{"formula": "HfPd2Au3", "sg": "C2/m", "case": "(13-1) surface", "xc": "DFT-r2SCAN", "surface energy [J/m²]": 1.24}
{"formula": "Sc3CdN", "sg": "Pm-3m", "case": "(110) surface", "xc": "DFT-r2SCAN", "surface energy [J/m²]": 1.85}
{"formula": "ordered Ta₀.₂Nb₀.₈C", "sg": "I4/m", "case": "(001)-oriented surface", "xc": "DFT-r2SCAN", "surface energy [J/m²]": 1.59}
{"formula": "In₂Zn₄As₃I₅", "sg": "Amm2", "case": "(100)-oriented surface", "xc": "r2SCAN+rVV10", "surface energy [J/m²]": 0.44}
{"formula": "As₁₀S₁₂O₁₂", "sg": "R3̄m", "case": "(011̄5)-oriented surface", "xc": "r2SCAN+rVV10", "surface energy [J/m²]": 0.12}
{"formula": "antifluorite Be₂Si", "case": "(331)-oriented surface", "xc": "DFT-r2SCAN", "surface energy [J/m²]": 0.86}
{"formula": "beta-MnS", "case": "(111)-oriented surface", "xc": "DFT-r2SCAN", "remark": "may be polar", "surface energy [J/m²]": 1.12}
{"formula": "BaLa2O4", "sg": "Fd-3m", "case": "(100) surface", "xc": "DFT-r2SCAN", "surface energy [J/m²]": 0.84}